Computed values

A Zn atom (bonded to 4 O; to 5 O without the defect; 3.13 Å from the defect) at an O vacancy with one H 3.0 Å away (charge -1; as H on metal; the missing O was bonded to 2 Ga and 2 Zn; the metals nearest to the vacant site are Ga at 1.1 Å, Ga at 1.7 Å, Zn at 2.5 Å, Ga at 3.2 Å and Zn at 3.4 Å) in amorphous Ga-Zn oxide (Ga:Zn = 2:1) was studied in r2SCAN (remark: such values missed their lab check; a learned potential made the glass; metals trap two of the electrons; includes a lasting rearrangement of the glass), where its C_Q (e²qQ/h) of ⁶⁷Zn equals -12.2 MHz and its electric field gradient asymmetry parameter equals 0.69.